First-principles data

Task: estimate the r²SCAN+rVV10 with HSE06 band edges result for the titanium nitride (100) [Fm-3m]/lead titanate (210) [P4mm] interface (remark: this method failed a lab check: a barrier's change between two metals on one substrate).
Answer: φBn 0.28 eV and φBp 2.57 eV

Q: What does r²SCAN+rVV10 give for Pt3Sn(111)/strontium stannate (001)?
A: The interfacial separation is 1.89 angstrom.

Task: estimate the r²SCAN+rVV10 with HSE06 band edges result for bismuth oxybromide monolayer on a ruthenium(0001) electrode (remark: this method failed a lab check: a barrier's change between two contacts, against spectra).
Answer: φBp 3.605 eV

Q: What does r²SCAN+rVV10 give for titanium nitride (001)/scandium disilicate (110)?
A: The interfacial separation is 2.02 angstrom.